{"formula": "BaRh2In", "sg": "#194", "case": "(10-10) surface, 12.0 Å thin film", "xc": "optB88-vdW", "density of states within about 0.2 eV of the Fermi level [states/eV per atom]": 0.718}
{"formula": "Y3Au5", "sg": "P-62m", "xc": "HSE06", "density of states within about 0.2 eV of the Fermi level [states/eV per atom]": 0.420}
{"formula": "Cs2TaBr2I4", "sg": "#12", "case": "(110) surface, 19.3 Å thin film", "xc": "vdW-DF2", "density of states within about 0.2 eV of the Fermi level [states/eV per atom]": 1.036}
{"formula": "Ti2ZnN", "case": "(10-10)-oriented slab, roughly 13 angstroms thick", "xc": "optPBE-vdW", "density of states within about 0.2 eV of the Fermi level [states/eV per atom]": 0.695}